Calculated properties

1. IrNi4Zr (space group F-43m): r2SCAN meta-GGA mean Bader charge (Zr) 1.78 e, mean Bader charge (Ni) -0.21 e, mean Bader charge (Ir) -0.94 e
2. C18H20CuN4O6 (space group P-1): r2SCAN+rVV10 shifted to the HSE06 gap refractive index at long wavelengths 1.74, electronic permittivity 3.02, refractive index at 589 nm 1.78, birefringence at long wavelengths 0.380, birefringence at 589 nm 0.441, Abbe number 22
3. Cd2GeS4 (space group I-42m): r2SCAN+rVV10 shifted to the HSE06 gap refractive index at long wavelengths 2.28, electronic permittivity 5.20, refractive index at 589 nm 2.39, birefringence at long wavelengths 0.066, birefringence at 589 nm 0.068, Abbe number 15
4. LaNi6Si4 (space group P-6m2): r2SCAN meta-GGA bulk modulus 175 GPa
5. Mg2AgGa9 (space group P4/mmm): r2SCAN meta-GGA electrons per atom (filled shells, Ag 4d) 9.7, band centre from the Fermi level (filled shells, Ag 4d) -5.37 eV, electrons per atom (filled shells, Ga 4s) 1.3, band centre from the Fermi level (filled shells, Ga 4s) -5.62 eV, electrons per atom (filled shells, Ga 4p) 2.1, band centre from the Fermi level (filled shells, Ga 4p) -4.05 eV
6. HfV4W (space group F-43m): r2SCAN meta-GGA colour CIELAB (L*) 84, colour CIELAB (a*) -2, colour CIELAB (b*) 2, colour CIELAB (C*) 2
7. B1 CsI: r2SCAN+rVV10 distance to the next valence band 0.00 eV
8. CaFrPS4 (space group P21/m): r2SCAN+rVV10 electron effective mass 0.73 m_e